compound & method & remark & upper-limit log10 k (k in s⁻¹) at 300 °C with 100 Pa of N2 as bath gas \\
\hline
gas-phase reaction WCl5 → WCl4 + Cl & a collision-limit estimate on ωB97M-V//PBE0-D3(BJ) with Lindemann falloff & not checked against measurements; spin-orbit coupling is treated only roughly & -6.5 \\